Simulation summary

Compound & Symmetry & Case & Theory & Remark & Result \\
\hline
Ru(0001), with a quarter layer of O in hcp hollows (2×2) & - & surface Ru atom (bonded to H and 9 Ru; 1.2 Å below the adsorbate-free surface's top heavy atom) beside the adsorbed product of the step SiMe3(NMe2) → SiMe3* + NMe2*, coverage 0.99 per nm² & r2SCAN ΔSCF on r2SCAN+rVV10 geometries & its lab check passed, but had no case like this; the product may have lower forms & binding energy of the Ru 3d5/2 photoemission line (zero at the Fermi level, calibrated using one measured line) 279.56 eV; Ru 3d5/2 CLS relative to the substrate component -0.44 eV; initial-state Ru 3d5/2 chemical shift referenced to the substrate signal -0.40 eV; final-state contribution to the Ru 3d5/2 core-level shift relative to the substrate peak -0.04 eV \\
isolated neutral He–V diatomic system & - & lowest electronic state found, head-on collision, by centre-of-mass energy & scalar-relativistic LDA & not checked against measurements & distance of closest approach at 1000 eV 0.2128 angstrom; distance of closest approach at 3000 eV 0.1107 angstrom \\
melt-quenched amorphous InGaZnO$_{4}$ (quench rate 270 K/ps) & - & Ga atom (bonded to 4 O; 3.00 Å from the defect) at interstitial H (charge -1; as H on metal; nearest metals Zn at 1.6 Å, In at 2.1 Å, Ga at 2.3 Å, Ga at 2.9 Å and Ga at 3.0 Å) & HSE06 on r2SCAN geometries & such values missed their lab check; a learned potential made the glass; usually not the lowest form at this charge & gallium-71 quadrupolar coupling C_Q -22.2 MHz \\
gas-phase reaction Ga(OMe)3 → GaH(OMe)2 + HCHO & - & - & transition-state theory on CCSD(T)//PBE0-D3(BJ) & not checked against measurements & log10 of the high-pressure-limit unimolecular rate constant k∞ in s⁻¹ at 200 °C -6.6; log10 of the high-pressure-limit unimolecular rate constant k∞ in s⁻¹ at 300 °C -3.0; log10 of the high-pressure-limit unimolecular rate constant k∞ in s⁻¹ at 400 °C -0.6 \\
Hf$_{0.5}$Zr$_{0.5}$O$_{2}$ (polar orthorhombic Pca2₁) doped with Mg on 3.12% of the cation sublattice and charge-balanced by vacancies on 1.56% of O sites & - & (001) film at -2% biaxial strain, one quasi-random Zr16Hf15MgO63 cell, uniform polarization reversal with the polar and spacer layers swapping roles & r2SCAN+rVV10 & - & transition-state cell volume normalised by the number of cation sites 32.58 Å3; computed band gap (at the transition state) 4.3 eV \\
amorphous Al$_{2}$O$_{3}$ with 7.2×10¹⁴ OH/cm² & - & reaction [C6H6N]* + MoCl5 → Cl* + [C6H6N]MoCl4 at a full inhibitor layer of aniline (bound by aniline + OH* → C6H6N* + H2O; 4.5 per nm²), 1.11 nm² cell, gas at 10 Pa & transition-state theory on r2SCAN+rVV10 & not checked against measurements; a higher saddle may lie on the way; from a constrained structure, not a true saddle; one patch of a glass that a learned potential made; the constraint may raise the top; the slab has a lower form; with estimated vibrations & Arrhenius parameter E$_{a}$ for the rate constant from the adsorbed state at 400 °C 2.37 eV; log10 A (s⁻¹), reaction from the adsorbed state, 400 °C 10.3; common logarithm of the forward reaction rate coefficient (per second, from the adsorbed state) at 400 °C -7.4; log10 of the reaction probability at 400 °C -20.2 \\
amorphous GaZnO_x (Ga/Zn = 1/2) & - & Zn atom (bonded to 4 O at 1.89 to 2.45 Å), defect-free, quenched sample 1 & HSE06 on r2SCAN geometries & such values missed their lab check; a learned potential made the glass & ⁶⁷Zn C_Q 37.9 MHz \\
amorphous HfO$_{2}$ with 6.7×10¹⁴ OH/cm² & - & reaction O-[C5H13O2Si]* + Hf(OtBu)4 → O-Hf(OtBu)3* + [C5H13O2Si]OtBu* (Hf(OtBu)4 = tetrakis(tert-butoxo)hafnium) at a full inhibitor layer of trimethoxy(propyl)silane (bound by Si(nPr)(OMe)3 + H* → SiC5H13O2* + CH4O; 2.5 per nm²), less one molecule per cell,, 1.19 nm² cell, gas at 10 Pa & transition-state theory on r2SCAN+rVV10 & not checked against measurements; an unconfirmed saddle; crowded by its periodic images; one patch of a glass that a learned potential made; the product can fall back, so it assumes a further step that takes 1 s; with estimated vibrations & log10 of the net turnover frequency in s⁻¹ at 150 °C, neglecting competing reactions -25.2; log10 of the net turnover frequency in s⁻¹ at 250 °C, neglecting competing reactions -24.5; log10 of the net turnover frequency in s⁻¹ at 350 °C, neglecting competing reactions -24.0 \\
amorphous indium gallium zinc oxide with an atomic ratio of In:Ga:Zn = 2:1:1 & - & 18 Zn atoms, defect-free, quenched sample 1 & LAK on r2SCAN geometries & such values missed their lab check; a learned potential made the glass & average absolute nuclear quadrupole coupling constant C_Q of ⁶⁷Zn across all sites 21.0 MHz; mean absolute ⁶⁷Zn quadrupolar coupling constant C_Q over the 13 sites coordinated by 4 O atoms 20.7 MHz; mean absolute ⁶⁷Zn quadrupolar coupling constant C_Q over the 4 sites coordinated by 5 O atoms 12.7 MHz \\
slab model of the monoclinic ZrO$_{2}$ (111) surface (P21/c, free-standing, 5 cation layers) & - & with 1 HCl taken up on each face per 49 Å² cell & one-shot HSE06 on r2SCAN+rVV10 orbitals and geometries & not checked against measurements; sensitive to the arrangement of H & change in ionization potential relative to the bare film (from the bulk VBM, averaged over both surfaces) 0.87 eV \\
O-adsorbed Al(110) (θ = 8.9 O/nm², initially adsorbate-free surface) & - & removal of one surface atom as AlO(g), 0.90 nm² cell & r2SCAN+rVV10 & not checked against measurements; a rebuilt layer, which a real surface needn't reach; an upper bound & lowest-energy removal cost among the sites examined, any ligands taken off the surface 6.42 eV \\
gaseous NiCl & - & name: nickel monochloride & ωB97X-D3(BJ) & - & vibrational zero-point energy 0.023 eV; ω$_{harm}$ 366 cm^-1 \\
gas-phase dissociative ionization e⁻ + OEt → MeCHO + H⁺ + 2 e⁻ & - & parent molecule: ethoxyl radical & CCSD(T)//ωB97X-D3(BJ) & not checked against measurements; a structure keeps a stray imaginary mode & E$_{th}$ (thermochemical, 0 K) 14.24 eV \\
methylated amorphous SiO$_{2}$ as a model for SiOCH, with 2.8 Si–CH$_{3}$ nm⁻² and 1.4 OH nm⁻² & - & reaction O-[C3H9Si]* + HfCl4 → O-HfCl3* + [C3H9Si]Cl at a full inhibitor layer of (dimethylamino)trimethylsilane (bound by SiMe3(NMe2) + H* → SiC3H9* + C2H7N; 0.7 per nm²), 1.45 nm² cell & r2SCAN+rVV10 & not checked against measurements; one patch of a glass that a learned potential made; the slab may have a lower form & transition-state level, with the zero of energy at the separated reactants 0.90 eV; transition-state energy relative to the adsorbed state 1.35 eV; reaction energy with the products still adsorbed, referenced to the separated reactants -0.51 eV; ΔE, separated reactants → separated products 0.01 eV \\
TiSi2 & Fddd & Fe on Si's site, rich limits set by the pure elements or spontaneous vacancies, ignoring other compounds & RPBE on r2SCAN geometries & not checked against measurements & solution energy of Fe under Ti-rich conditions, relative to bulk Fe 0.58 eV; solution energy of Fe under Si-rich conditions, relative to bulk Fe 1.36 eV \\
the reaction HCOOH* → HCOO* + H* on Cu(111) & - & - & r2SCAN+rVV10//rev-vdW-DF2 & the same calculation in rev-vdW-DF2 missed its lab check & forward activation barrier from the adsorbed reactant 0.58 eV; TS energy vs. gas-phase reactant -0.04 eV \\
Ir(111), with a quarter layer of O in fcc hollows (2×2) & - & intact adsorbed AlMe2(OiPr), coverage 0.98 per nm² & r2SCAN on r2SCAN+rVV10 geometries & at best metastable, as a reacted form is lower & adsorbate-modified work function 5.31 eV \\
amorphous GaZnO_x (Ga/Zn = 5/1) & - & O atom (bonded to 3 Ga and 1 Zn at 1.92 to 2.03 Å), defect-free, quenched sample 1 & LAK on r2SCAN geometries & such values missed their lab check; a learned potential made the glass & ¹⁷O quadrupole coupling constant (C_Q) 1.52 MHz \\
Σ59 (7-13)[11-2] symmetric tilt grain boundary in fcc Ag & - & - & LAK + Landauer transport & the same calculation in r2SCAN missed its lab check & resistance–area product (RA) 0.151 fΩ m²; average probability of electron reflection 11.7 %; ballistic Landauer conductance per unit area 0.7791 ×10¹⁵ S/m² \\
S substituting for Sc at the coincidence interface of Al3Sc(111) with two sheets of graphene & - & one solute atom per 0.87 nm², matched at 3:16 surface cells, rotated by 30°, graphene strained by 1.8% and 1.8% & RPBE+D4 & the same calculation in r2SCAN missed its lab check; an idealized interface, with no sites tried inside the graphene & Rice-Wang change in work of separation per solute atom, solute on the Al$_{3}$Sc fracture surface (negative if embrittling) -0.04 eV \\
amorphous InZnO_x (In/Zn = 1/1) & - & O atom (bonded to 4 Zn; 3.07 Å from the defect) at an O vacancy holding one H (charge +1; as H on metal; the missing O was bonded to 3 In and 1 Zn; nearest metals Zn at 2.0 Å, In at 2.2 Å, In at 2.2 Å, In at 2.7 Å and Zn at 3.3 Å) & DFT (r2SCAN) & such values missed their lab check; a learned potential made the glass & ¹⁷O quadrupole coupling constant (C_Q) 2.76 MHz; η$_{Q}$ 0.16 \\
wurtzite-phase Al$_{0.75}$Sc$_{0.25}$N in which phosphorus occupies 8.33% of the anion positions & - & stress-free, one quasi-random Al36Sc12P4N44 cell & DFT (LDA) & not checked against measurements & a lattice parameter 3.271 angstrom; unit-cell parameter c 4.979 angstrom \\
O-deficient orthorhombic Pca2_1 Hf$_{0.5}$Zr$_{0.5}$O$_{2}$ with uncompensated vacancies on 1.56% of the O sites & - & stress-free, one quasi-random Hf16Zr16O63 cell, uniform polarization reversal with the polar and spacer layers swapping roles & r2SCAN+rVV10 & this method missed its lab check; real films switch at far lower fields & intrinsic E$_{c}$ from the steepest slope of the path (forward) 14.6 MV/cm; homogeneous-switching coercive field from the path's steepest slope, backward 12.4 MV/cm \\
zinc at the coincidence-lattice interface of ruthenium (0001) with the titanium-terminated (111) face of TiN & - & substituting for Ru 1.2 Å from the interface plane, one solute atom per 1.01 nm², matched at 16:13 surface cells, rotated by 13.9°, TiN strained by 0.3% and 0.3% & DFT (r2SCAN) & not checked against measurements; an idealized interface, with no sites tried inside the TiN & solute segregation energy, referenced to a substitutional site in bulk Ru (negative values favour segregation) -0.53 eV \\